Calculated properties

Q: What does r2SCAN+rVV10//rev-vdW-DF2 give for CN adsorbed on Rh(211) (remark: the same calculation in rev-vdW-DF2 missed its lab check; the slab's lower magnetic state isn't used)?
A: The reaction energy to form it from the gases CH₄, NH₃ and H₂ is 1.29 eV.

Task: estimate the optB88-vdW//rev-vdW-DF2 result for CH₂CHC adsorbate on the silicon-terminated (111) face of TiSi₂ in the C54 structure (remark: the same calculation in rev-vdW-DF2 missed its lab check).
Answer: formation energy relative to CH₄(g) and H₂(g) 3.32 eV

Q: What does r2SCAN+rVV10 give for an O vacancy near the interface of amorphous HfO₂ on single-layer WS₂ (HfO₂ (amorphous), 1.1 Å in from interface 1, site with hafnium coordination 2, μ_e at the valence band top of WS₂ (monolayer), energy referred to O₂ molecules) (remark: one site in one model; the defect moves or rebonds away from this site; a lower structure may be missing; not checked against measurements)?
A: The defect formation energy in charge state +2 is 0.80 eV.

Task: estimate the optB88-vdW//rev-vdW-DF2 result for CH3CH2CH2C adsorbed on Ru(10-15) (remark: the same calculation in rev-vdW-DF2 missed its lab check).
Answer: formation energy relative to CH₄(g) and H₂(g) 1.97 eV

Task: estimate the DD-PBE0 result for one absorbed water molecule (undissociated or split into a hydroxyl pair) in an amorphous oxide with cation ratio In:Ga:Zn = 3:1:1 (at a site beside a void where it rests at charge 0 as two hydroxyls, with O bonded to Ga at 1.89 Å, In at 2.23 Å, and O bonded to Ga at 1.97 Å, In at 2.23 Å, Fermi level at the conduction band minimum, against water vapour) (remark: a learned potential made the glass; not checked against measurements, and a related check on crystals missed; without dispersion; one site in one model).
Answer: formation energy in charge state 0 -0.75 eV

Q: What does DFT-HSE06 give for a V_O filled by two H in amorphous In-Ga-O, In:Ga = 3:1 (mean over sites, Fermi level at the conduction band minimum, against ½O₂ and ½H₂) (remark: a learned potential made the glass; not checked against measurements)?
A: The formation energy in charge state +2 is 2.16 eV and the formation energy in charge state 0 is 4.13 eV.

Task: estimate the RPBE//rev-vdW-DF2 result for atomic O adsorbed on Ir(111) precovered with 5.8 O per nm² (1.03 nm² cell) (remark: the same calculation in rev-vdW-DF2 missed its lab check on clean surfaces).
Answer: formation energy relative to H₂O(g) and H₂(g) 1.32 eV and E_ads − E_ads(clean surface), positive if weaker 0.47 eV

Q: What does RPBE//rev-vdW-DF2 give for CH₃CHCHN(CH₂)CH₂ surface species on a NiSi₂(111) slab with silicon termination (remark: the same calculation in rev-vdW-DF2 missed its lab check)?
A: The reaction energy to form it from the gases CH₄, NH₃ and H₂ is 6.07 eV.